Calculated properties

InGaZnO4 (amorphous, quench rate = 270 K/ps), In atom (bonded to 5 O at 2.03 to 2.29 Å), defect-free, quenched sample 3
functional: HSE06 on r2SCAN geometries
remark: such values missed their lab check, which had only other elements; a learned potential made the glass
quadrupole coupling C_Q of ¹¹⁵In: -240 MHz